Simulation summary

With r2SCAN, we obtain for rhombohedral Ti3ON in R-3, no. 148 a ρ of 5.18 g/cc, a formation energy ΔEcp relative to the most competing phases of 46 meV per atom, an E_coh of 6.29 eV/atom and a Fermi-level density of states of 0.58 per eV per atom.